Compound  Symmetry  Case  Method  Result  experimental value
CuSiSO₂  Pmc2₁, #26  under an applied pressure of 4 GPa  r2SCAN+D3(BJ)  density of states within about 0.2 eV of the Fermi level 0.290 states/eV per atom; spin polarisation near the Fermi level -71.37 %  -
Zn₂TiGeO₆  R3, #146  -  DFT (PBEsol)  static dielectric constant 31  -
TiRh₇  Fm3̄m, #225  -  GFN1-xTB (tight binding)  bulk modulus 181 GPa  -
LiF  Fm-3m  +1.6% biaxial strain in the (110) plane  HSE06 hybrid DFT  calculated smallest direct gap 11.19 eV  unstrained LiF (NaCl structure, Fm-3m): band gap = 13.6 eV
Zn₂Sb₂O₇  C2/c, #15  -  r2SCAN meta-GGA  volume 14 Å³/atom  -
YPdAuAg  I4̄m2, #119  -  PET-MAD-S 1.6 (machine-learned potential)  elastic constant C44 49.41 GPa; Poisson's ratio (Hill average) 0.369; longitudinal speed of sound in a polycrystal 3.553 km/s; transverse speed of sound in a polycrystal 1.621 km/s; elastic Debye temperature 203.8 K  -
TiAg2Au  I4/mmm  -  DFT (PBEsol)  net magnetic moment 0.1 μB/atom  -
CdZn₂S₃  R3m, #160  -  DFT (PBEsol)  volume 21 Å³/atom  -
SrBeSbH  P3m1, #156  uniaxially strained by -1.5% along [0001]  DFT (PBEsol)  volume 18 Å³/atom  -
SnPt₄S₃Se₇  P3m1, #156  -  rVV10  elastic constant C33 37.49 GPa; elastic constant C44 17.92 GPa; Poisson's ratio (Hill average) 0.271  -
Sn2Ge2Se3Te  Pm  +1.5% uniaxial strain along [010]  r2SCAN+rVV10  energy relative to the unstrained cell 0.921 meV/atom; uniaxial stress, positive in tension 0.736 GPa  -
InRu₂Al₃  P4/mmm, #123  -  HSE06 hybrid DFT  volume 15 Å³/atom  -